We ran HISS on Ti on a lattice site (Ti_C) in diamond (carbon) (overall spin moment 0 μB when the defect charge is 0, 1 μB when it is -1) (remark: this method missed its lab check) and found that its transition level ε(-/0) measured from the VBM is 4.42 eV and its transition level ε(-/0) measured down from the CBM is 1.60 eV.
When Ge on a lattice site complexed with Zn on a lattice site (Ge_Si–Zn_Si) in diamond cubic silicon (overall spin moment 2 μB when the defect charge is 0, 1 μB when it is -1) is calculated with DD-r2SCAN (remark: the spin is unsure), the transition level ε(-/0) measured from the VBM is 0.30 eV and the transition level ε(-/0) measured down from the CBM is 0.85 eV.
We ran r2SCAN+rVV10 with HSE06 band edges on interstitial Pt in As2Se3 in C2/m (remark: a lower state may be missing; spin-orbit coupling matters here, and is left out; less sure for a partly filled d or f shell; a charge may not be stable; this method missed its lab check) and found that its transition level ε(2+/4+) measured from the VBM is 0.01 eV and its transition level ε(2+/4+) measured down from the CBM is 1.05 eV.
When an extra Co atom in amorphous Hf2Si2O5N2 (mean over cells' lowest sites) is calculated with HSE06 on r2SCAN geometries (remark: not checked against measurements; a learned potential made the glass), the transition level ε(+/2+) measured from the VBM is 2.68 eV, the transition level ε(0/+) measured from the VBM is 3.12 eV and the transition level ε(-/0) measured from the VBM is 3.39 eV.
When a Si vacancy complexed with interstitial O (V_Si–O_i) in 4H-silicon carbide (at the h site of Si, total magnetic moment 1 μ_B for q = +1 and 0 μ_B for q = 0) is calculated with DD-r2SCAN (remark: the same atoms are lower as another defect; the spin is unsure; may be a broken-symmetry spin state), the transition level ε(0/+) measured from the VBM is 0.69 eV and the transition level ε(0/+) measured down from the CBM is 2.81 eV.
When a N dopant on an O site (N_O) in monoclinic zirconia (3-fold Zr-coordinated O site, mean distance 2.09 Å, total magnetic moment 1 μB for q = 0 and 0 μB for q = -1, metastable configuration for q = -1) is calculated with DD-r2SCAN (remark: one charge is never the lowest (negative U)), the transition level ε(-/0) measured from the VBM is 2.51 eV and the transition level ε(-/0) measured down from the CBM is 3.50 eV.
When interstitial B in GaAlSb2 in P-4m2 (an ordered alloy) is calculated with r2SCAN+rVV10 with HSE06 band edges (remark: a lower state may be missing; the guest may have taken a host atom's site; spin-orbit coupling matters here, and is left out), the transition level ε(-/+) measured from the VBM is 0.78 eV and the transition level ε(-/+) measured down from the CBM is 0.31 eV.
We ran r2SCAN+rVV10 + spin-orbit coupling on Zn_ad on free-standing ML 2H-WSe2 (remark: such values missed their lab check) and found that its transition level ε(0/+) measured from the VBM is -0.55 eV, its transition level ε(0/+) measured down from the CBM is 1.96 eV and its Fermi-level position of the +1/0 charge-state transition, with the vacuum level as zero is -5.63 eV.
We ran r2SCAN with HSE06 band edges on a F dopant on a P site (F_P) in GaAl3P4 (gallium aluminum phosphide) in P-43m, no. 215 (ordered alloy) and found that its transition level ε(0/2+) measured from the VBM is 1.08 eV and its transition level ε(0/2+) measured down from the CBM is 1.23 eV.
When Re_ad on free-standing ML 2H-MoS2 is calculated with HSE06 hybrid DFT (remark: the same atoms are lower as another defect; such values missed their lab check), the transition level ε(+/2+) measured from the VBM is -0.45 eV, the transition level ε(+/2+) measured down from the CBM is 2.67 eV, the Fermi-level position of the +2/+1 charge-state transition, with the vacuum level as zero is -6.82 eV, the transition level ε(0/+) measured from the VBM is 0.84 eV, the transition level ε(0/+) measured down from the CBM is 1.38 eV and the Fermi-level position of the +1/0 charge-state transition, with the vacuum level as zero is -5.54 eV.
We ran r2SCAN meta-GGA on a Nb dopant on a Ga site (Nb_Ga) in zinc blende gallium phosphide (charge-state-specific ground-state geometry) (remark: the spin is unsure; not checked against measurements) and found that its transition level ε(-/0) measured from the VBM is 1.80 eV, its rate of change with pressure of ET − EV for the (0/-1) level is -9 meV/GPa and its pressure coefficient of the depth of the (0/-1) charge transition level below the conduction band edge is -10 meV/GPa.
When a Re dopant on a Hf site (Re_Hf) in HZO in P-1, no. 2 (ordered alloy) is calculated with r2SCAN with HSE06 band edges (remark: spin-orbit coupling matters here, and is left out; less sure for a partly filled d or f shell; the host's gap may be too narrow), the transition level ε(-/0) measured from the VBM is 4.46 eV, the transition level ε(-/0) measured down from the CBM is 0.92 eV, the transition level ε(3-/-) measured from the VBM is 4.81 eV and the transition level ε(3-/-) measured down from the CBM is 0.57 eV.
We ran HSE06 hybrid DFT on a Na dopant on a Ca site complexed with a F vacancy (Na_Ca–V_F) in calcium fluoride in Fm-3m, no. 225 (charge-state-specific ground-state geometry) (remark: not checked against measurements) and found that its transition level ε(0/+) measured from the VBM is 0.74 eV, its rate of change with pressure of ET − EV for the (+1/0) level is -11 meV/GPa and its pressure coefficient of the depth of the (+1/0) charge transition level below the conduction band edge is 87 meV/GPa.
When an Y dopant on a Sn site (Y_Sn) in rutile tin dioxide in P42/mnm, no. 136 is calculated with HSE06 hybrid DFT (remark: the carriers may be the host's own; a charge may not be stable; the host's gap may be too narrow; not checked against measurements), the transition level ε(0/+) measured from the VBM is 0.23 eV.
When S vacancy filled by CF in a freestanding 2H-WS2 monolayer is calculated with HSE06 hybrid DFT (remark: depends on the cell's size; such values missed their lab check), the transition level ε(0/+) measured from the VBM is -0.22 eV, the transition level ε(0/+) measured down from the CBM is 2.59 eV and the Fermi-level position of the +1/0 charge-state transition, with the vacuum level as zero is -6.34 eV.
When a Sn dopant on a Hf site complexed with interstitial Li (Sn_Hf–Li_i) in monoclinic hafnium oxide (charge-state-specific ground-state geometry) is calculated with DD-r2SCAN (remark: not checked against measurements), the transition level ε(-/+) measured from the VBM is 4.94 eV, the rate of change with pressure of ET − EV for the (+1/-1) level is 47 meV/GPa and the pressure coefficient of the depth of the (+1/-1) charge transition level below the conduction band edge is -39 meV/GPa.
When a H dopant on a Sb site (H_Sb) in Al4Sb3As in P-43m, no. 215 (ordered alloy) is calculated with DD-RSH-CAM (remark: spin-orbit coupling matters here, and is left out), the transition level ε(0/2+) measured from the VBM is 0.34 eV and the transition level ε(0/2+) measured down from the CBM is 1.14 eV.
When a Cd dopant on a B site (Cd_B) in cubic boron arsenide in F-43m, no. 216 is calculated with HSE06 hybrid DFT (remark: not converged with the cell's size; a charge may not be stable; not checked against measurements), the transition level ε(0/+) measured from the VBM is 0.10 eV and the transition level ε(0/+) measured down from the CBM is 1.73 eV.
When a B dopant on a S site (B_S) in Zn4SeS3 in P-43m, no. 215 (ordered alloy) is calculated with r2SCAN with HSE06 band edges (remark: a charge may not be stable; an unsure finite-size correction; the host's gap may be too narrow), the transition level ε(3+/5+) measured from the VBM is 0.15 eV and the transition level ε(3+/5+) measured down from the CBM is 2.88 eV.
When a Bi dopant on a Si site (Bi_Si) in zircon-type ZrSiO4 is calculated with DD-RSH-CAM (remark: spin-orbit coupling matters here, and is left out; this method missed its lab check), the transition level ε(0/+) measured from the VBM is 3.69 eV, the transition level ε(0/+) measured down from the CBM is 4.31 eV, the transition level ε(-/0) measured from the VBM is 3.99 eV and the transition level ε(-/0) measured down from the CBM is 4.01 eV.
We ran HSE06 hybrid DFT on Mg on Al's site next to a vacancy of Al in wurtzite AlN in P63mc (net spin 1 μB at charge +1 and 2 μB at charge 0, in a metastable form at charge 0) (remark: one charge is never the lowest (negative U); the same atoms are lower as another defect; the spin is unsure; may be a broken-symmetry spin state) and found that its transition level ε(0/+) measured from the VBM is 0.35 eV and its transition level ε(0/+) measured down from the CBM is 5.25 eV.
When interstitial N in zinc-blende GaAs in F-43m (net spin 0 μB at charge +1 and 1 μB at charge 0, in a metastable form at charge +1) is calculated with DD-r2SCAN (remark: one charge would lose its carrier to a band), the transition level ε(0/+) measured from the VBM is -0.01 eV and the transition level ε(0/+) measured down from the CBM is 1.36 eV.
When interstitial Mn (Mn_i) in InAl7N8 (indium aluminum nitride) in Cm, no. 8 (ordered alloy) is calculated with r2SCAN with HSE06 band edges (remark: a lower state may be missing; less sure for a partly filled d or f shell; a charge may not be stable; an unsure finite-size correction; the host's gap may be too narrow), the transition level ε(3+/4+) measured from the VBM is 0.26 eV and the transition level ε(3+/4+) measured down from the CBM is 4.27 eV.
We ran dielectric-dependent range-separated hybrid r2SCAN on Si-substitutional In in freestanding ML WSi2N4 (remark: a shallow level, mostly set by the cell's size; depends on the cell's size; such values missed their lab check) and found that its transition level ε(-/0) measured from the VBM is 0.84 eV, its transition level ε(-/0) measured down from the CBM is 2.42 eV and its Fermi-level position of the 0/-1 charge-state transition, with the vacuum level as zero is -4.95 eV.